BeCd4S5 (I-4), under 0.5 GPa pressure by r²SCAN → volume 22.5 A^3/atom
CoGa3Ni2 (P4/mmm) by GGA-PBEsol → lowest zone-centre optic mode frequency (negative when imaginary) 107.6 cm⁻¹